DFT results

When Ge3Sb2O9 in P63/m, hexagonal is calculated with r2SCAN+rVV10, the formation enthalpy is -1.69 eV/atom.
When Ti2Ni3Cu3 in Pmm2 is calculated with r2SCAN, the formation enthalpy is -0.26 eV/atom.